Computed values

TlF in Cmcm by HSE06 with spin-orbit coupling where it matters, averaged at 300 K, over all directions -> direction-averaged hole mass from HSE06 0.98 m_0
NaLiCa4Sb2O2 in P4/mmm by HSE06 with spin-orbit coupling where it matters, averaged at 300 K, over all directions -> direction-averaged hole mass from HSE06 0.20 m_0
ZrTeSe2 in Pm, no. 6 by HSE06 with spin-orbit coupling where it matters, averaged at 300 K, over all directions -> direction-averaged hole mass from HSE06 0.54 m_0
Al2GeSe in Pmc21 by HSE06 with spin-orbit coupling where it matters, averaged at 300 K, over all directions -> direction-averaged hole mass from HSE06 0.41 m_0
TiSnO3 in P-31c, no. 163, carriers: holes by HSE06 with spin-orbit coupling where it matters, averaged at 300 K -> direction-averaged hole mass from HSE06 0.48 m_0
SrSnSe2 in R-3m, no. 166 by HSE06 with spin-orbit coupling where it matters, averaged at 300 K -> direction-averaged hole mass from HSE06 0.37 m_0
ZrNbMoO6(AsO4) in P42, carriers: holes by HSE06 with spin-orbit coupling where it matters, averaged at 300 K, over all directions -> direction-averaged hole mass from HSE06 0.60 m_0